[optB88-vdW] rhombohedral PbSnI4 (space group R-3m, rhombohedral): hole effective mass m_h* harmonically averaged over directions = 0.851 m0
[PW91] cubic perovskite LaAlO3, (001) plane strained biaxially by +0.8% (remark: doubtful): hole effective mass m_h* harmonically averaged over directions = 0.909 m0
[r2SCAN] rhombohedral CdGeO3 (space group R-3c, rhombohedral), (0001) plane strained biaxially by +1%: hole effective mass m_h* harmonically averaged over directions = 2.009 m0, total energy per atom referenced to zero strain = 2.940 meV/atom, mean in-plane stress (negative in compression) = 4.758 GPa
[PBE] Al3BN4 (space group Cmc21): hole effective mass m_h* harmonically averaged over directions = 0.682 m0
[r2SCAN] orthorhombic Hf3ZrO8 (space group Cmmm, orthorhombic), pressurized to 15 GPa (remark: doubtful): hole effective mass m_h* harmonically averaged over directions = 0.700 m0
[PBE+D3(BJ)] In4ClI3 (space group P3m1) (remark: doubtful: the gap is so narrow that the bands may be inverted): hole effective mass m_h* harmonically averaged over directions = 0.972 m0
[r2SCAN] B2O3 (space group R-3c), +1% biaxial strain in the (0001) plane (remark: doubtful): hole effective mass m_h* harmonically averaged over directions = 1.915 m0
[PBE] rhombohedral In2Al3As5 (space group R3m, rhombohedral): hole effective mass m_h* harmonically averaged over directions = 0.169 m0
[RPBE+D3] orthorhombic InAlAs2 (space group Pmn21, orthorhombic): hole effective mass m_h* harmonically averaged over directions = 0.134 m0
[PBE] trigonal Ce2TiO6 (space group P-3m1, trigonal), in the Ce2ZrO6 lattice: hole effective mass m_h* harmonically averaged over directions = 1.010 m0
[revTPSS] orthorhombic HfSn2SiO8 (space group Cmmm, orthorhombic), (001) plane strained biaxially by +1.5%: hole effective mass m_h* harmonically averaged over directions = 1.839 m0, total energy per atom referenced to zero strain = 4.652 meV/atom, mean in-plane stress (negative in compression) = 5.098 GPa
[PBE] rhombohedral In2GaAlS6 (space group R3, rhombohedral): hole effective mass m_h* harmonically averaged over directions = 0.661 m0